[transition-state theory on rev-vdW-DF2//r2SCAN+rVV10] α-cristobalite SiO2(101) slab terminated by 4.9 single Si–OH groups per nm² of surface, etch step (*O)3Si(CF3) + H2O(g) → (*O)2Si(CF3)(OH) + *OH (H2O breaking the Si-O back bond), 1.63 nm² cell (remark: r2SCAN+rVV10 missed its lab check on barriers; a higher saddle may lie on the way): log10 of the rate of crossing the barrier in s⁻¹ (from the gas at 1 Torr, per free site, 25 °C) = -11.6, log10 of the rate of crossing the barrier in s⁻¹ (from the gas at 1 Torr, per free site, 250 °C) = -5.9, log10 of the rate of crossing the barrier in s⁻¹ (from the gas at 1 Torr, per free site, 600 °C) = -2.7, log10 of the rate constant of crossing the barrier in s⁻¹ (from the adsorbed state, 25 °C) = -8.7, log10 of the rate constant of crossing the barrier in s⁻¹ (from the adsorbed state, 250 °C) = 0.3, log10 of the rate constant of crossing the barrier in s⁻¹ (from the adsorbed state, 600 °C) = 5.1
[transition-state theory on HSE06-D3(BJ)//r2SCAN+rVV10 with a ωB97M-V cluster correction] H/Si(111) at a coverage of one H on every top-layer Si atom, etch step (*Si)SiHCl2 + HCl(g) → *SiH + SiHCl3(g) (HCl breaking the last Si-Si back bond), 1.15 nm² cell (remark: r2SCAN+rVV10 missed its lab check on barriers): log10 of the rate of crossing the barrier in s⁻¹ (from the gas at 1 Torr, per free site, 25 °C) = -23.9, log10 of the rate of crossing the barrier in s⁻¹ (from the gas at 1 Torr, per free site, 250 °C) = -12.6, log10 of the rate of crossing the barrier in s⁻¹ (from the gas at 1 Torr, per free site, 600 °C) = -6.4, log10 of the rate constant of crossing the barrier in s⁻¹ (from the adsorbed state, 25 °C) = -18.1, log10 of the rate constant of crossing the barrier in s⁻¹ (from the adsorbed state, 250 °C) = -5.6